Relaxed structures from a DFT study of EtOH adsorbed on AlN(10-10), with one F on each top Al and one H on each top N

They can include metastable forms and reference structures, such as a clean host or a free molecule. Learned potentials proposed many of the starting structures, and made any amorphous part.

A slab (Al48C2F12H18N48O), relaxed in r2SCAN+rVV10 with the first 60 atoms held:
129
Lattice="10.556 0 0 -4.6852 8.7729 0 0 0 33" pbc="T T F"
F 1.662 0.183 5
F 4.399 1.645 5
F 7.137 3.107 5
F -0.681 4.57 5
F 2.057 6.031 5
F 4.794 7.494 5
H 8.136 1.237 5.637
H 0.318 2.699 5.636
H 3.056 4.161 5.636
H 5.794 5.623 5.637
H -2.025 7.085 5.637
H 0.713 8.548 5.637
Al 1.38 0.71 6.552
N 8.307 0.917 6.597
Al 4.118 2.172 6.552
N 0.489 2.379 6.597
Al 6.856 3.635 6.552
N 3.227 3.841 6.597
Al -0.963 5.097 6.552
N 5.964 5.304 6.597
Al 1.775 6.559 6.552
N -1.854 6.766 6.597
Al 4.513 8.021 6.552
N 0.884 8.228 6.597
Al 6.636 0.751 7.45
Al -1.182 2.213 7.45
Al 1.556 3.675 7.45
Al 4.294 5.137 7.45
Al -3.524 6.599 7.45
Al -0.787 8.061 7.45
N 3.015 0.944 7.467
N 5.753 2.406 7.467
N -2.066 3.868 7.467
N 0.672 5.33 7.467
N 3.41 6.792 7.467
N -4.408 8.254 7.467
N 6.924 0.213 9.236
N -0.894 1.675 9.236
N 1.843 3.137 9.236
N 4.581 4.599 9.236
N -3.237 6.062 9.236
N -0.499 7.524 9.236
Al 0 0 9.25
Al 2.738 1.462 9.25
Al 5.476 2.924 9.25
Al -2.342 4.386 9.25
Al 0.395 5.848 9.25
Al 3.133 7.311 9.25
Al 5.278 0.001 10.14
Al 8.015 1.463 10.14
Al 0.197 2.925 10.14
Al 2.935 4.387 10.14
Al 5.673 5.849 10.14
Al -2.146 7.311 10.14
N 1.646 0.213 10.15
N 4.383 1.675 10.15
N 7.121 3.137 10.151
N -0.697 4.6 10.151
N 2.041 6.062 10.15
N 4.779 7.524 10.15
Al 1.368 0.731 11.94
N 8.292 0.944 11.93
Al 4.108 2.195 11.94
N 0.474 2.406 11.93
Al 6.843 3.656 11.941
N 3.213 3.869 11.93
Al -0.974 5.118 11.94
N 5.95 5.33 11.93
Al 1.765 6.58 11.939
N -1.869 6.792 11.929
Al 4.502 8.043 11.94
N 0.871 8.255 11.929
Al 6.646 0.733 12.83
N 3.014 0.945 12.835
Al -1.172 2.192 12.829
N 5.753 2.408 12.847
Al 1.568 3.653 12.83
N -2.066 3.867 12.843
Al 4.305 5.117 12.832
N 0.674 5.328 12.839
Al -3.515 6.581 12.829
N 3.41 6.792 12.843
Al -0.777 8.044 12.823
N 6.145 8.255 12.845
Al -0.01 0.022 14.634
N 6.925 0.212 14.615
Al 2.731 1.477 14.625
N 9.659 1.676 14.615
Al 5.462 2.943 14.638
N 1.845 3.134 14.616
Al 8.201 4.406 14.625
N 4.581 4.601 14.618
Al 0.385 5.869 14.619
N 7.318 6.059 14.613
Al 3.123 7.331 14.626
N -0.498 7.52 14.602
N 1.658 0.183 15.462
Al 8.026 1.443 15.528
N 4.4 1.648 15.469
Al 0.207 2.908 15.522
N 7.137 3.113 15.485
Al 2.945 4.367 15.529
N -0.684 4.578 15.47
Al 5.684 5.831 15.528
N 2.052 6.037 15.472
Al -2.134 7.296 15.511
N 4.79 7.498 15.483
Al 0.598 8.755 15.513
H 1.613 0.488 16.446
H 6.965 3.432 16.445
H -0.848 4.889 16.434
H 1.882 6.35 16.434
H 4.62 7.818 16.443
H 4.178 1.866 16.454
F 8.297 0.915 17.086
F 0.434 2.444 17.103
F 3.195 3.909 17.107
F 5.979 5.325 17.087
F -1.829 6.794 17.078
F 0.846 8.21 17.075
O 3.09 0.855 17.95
H -1.2 8.765 18.134
H 0.515 0.511 18.782
H 2.163 2.352 18.936
C 2.47 1.332 19.16
C 1.288 0.474 19.552
H -3.096 8.207 19.703
H 3.22 1.364 19.957
H 0.848 0.836 20.483

A slab (Al48C2F12H18N48O), relaxed in r2SCAN+rVV10 with the first 60 atoms held:
129
Lattice="10.556 0 0 -4.6852 8.7729 0 0 0 33" pbc="T T F"
F 1.662 0.183 5
F 4.399 1.645 5
F 7.137 3.107 5
F -0.681 4.57 5
F 2.057 6.031 5
F 4.794 7.494 5
H 8.136 1.237 5.637
H 0.318 2.699 5.636
H 3.056 4.161 5.636
H 5.794 5.623 5.637
H -2.025 7.085 5.637
H 0.713 8.548 5.637
Al 1.38 0.71 6.552
N 8.307 0.917 6.597
Al 4.118 2.172 6.552
N 0.489 2.379 6.597
Al 6.856 3.635 6.552
N 3.227 3.841 6.597
Al -0.963 5.097 6.552
N 5.964 5.304 6.597
Al 1.775 6.559 6.552
N -1.854 6.766 6.597
Al 4.513 8.021 6.552
N 0.884 8.228 6.597
Al 6.636 0.751 7.45
Al -1.182 2.213 7.45
Al 1.556 3.675 7.45
Al 4.294 5.137 7.45
Al -3.524 6.599 7.45
Al -0.787 8.061 7.45
N 3.015 0.944 7.467
N 5.753 2.406 7.467
N -2.066 3.868 7.467
N 0.672 5.33 7.467
N 3.41 6.792 7.467
N -4.408 8.254 7.467
N 6.924 0.213 9.236
N -0.894 1.675 9.236
N 1.843 3.137 9.236
N 4.581 4.599 9.236
N -3.237 6.062 9.236
N -0.499 7.524 9.236
Al 0 0 9.25
Al 2.738 1.462 9.25
Al 5.476 2.924 9.25
Al -2.342 4.386 9.25
Al 0.395 5.848 9.25
Al 3.133 7.311 9.25
Al 5.278 0.001 10.14
Al 8.015 1.463 10.14
Al 0.197 2.925 10.14
Al 2.935 4.387 10.14
Al 5.673 5.849 10.14
Al -2.146 7.311 10.14
N 1.646 0.213 10.15
N 4.383 1.675 10.15
N 7.121 3.137 10.151
N -0.697 4.6 10.151
N 2.041 6.062 10.15
N 4.779 7.524 10.15
Al 1.37 0.733 11.939
N 8.292 0.944 11.93
Al 4.106 2.194 11.94
N 0.475 2.406 11.931
Al 6.844 3.655 11.939
N 3.212 3.869 11.931
Al -0.972 5.118 11.939
N 5.949 5.33 11.929
Al 1.765 6.581 11.94
N -1.866 6.793 11.929
Al 4.501 8.042 11.94
N 0.87 8.255 11.93
Al 6.648 0.73 12.831
N 3.014 0.947 12.847
Al -1.17 2.19 12.83
N 5.752 2.405 12.842
Al 1.567 3.654 12.832
N -2.064 3.865 12.838
Al 4.302 5.121 12.829
N 0.674 5.33 12.842
Al -3.514 6.582 12.825
N 3.408 6.795 12.847
Al -0.776 8.045 12.828
N -4.407 8.256 12.835
Al -0.004 0.01 14.624
N 6.925 0.216 14.619
Al 2.726 1.479 14.638
N 9.662 1.669 14.617
Al 5.462 2.947 14.623
N 1.841 3.135 14.622
Al -2.354 4.41 14.617
N 4.577 4.599 14.612
Al 0.385 5.872 14.624
N -3.235 6.061 14.605
Al 3.126 7.334 14.638
N -0.495 7.527 14.609
N 1.666 0.182 15.473
Al 8.021 1.453 15.522
N 4.4 1.652 15.485
Al 0.201 2.908 15.522
N 7.132 3.121 15.465
Al 2.945 4.37 15.528
N -0.685 4.576 15.467
Al 5.685 5.834 15.517
N 2.052 6.037 15.483
Al -2.133 7.289 15.518
N 4.793 7.494 15.466
Al 0.603 8.755 15.528
H 4.231 1.972 16.445
H 6.967 3.433 16.428
H -0.858 4.897 16.426
H 1.879 6.357 16.442
H 4.768 7.817 16.448
H 1.462 0.398 16.459
F 8.247 1.043 17.122
F 0.405 2.435 17.11
F 3.217 3.854 17.088
F 5.967 5.307 17.074
F -1.817 6.737 17.059
F 0.888 8.234 17.084
O 5.937 8.534 17.926
H -0.31 0.648 17.983
H 4.916 6.98 18.829
H -3.189 6.622 19.099
C 5.578 7.802 19.121
C -3.738 7.261 19.789
H 5.019 8.464 19.786
H -3.083 8.074 20.107
H 6.542 6.672 20.666
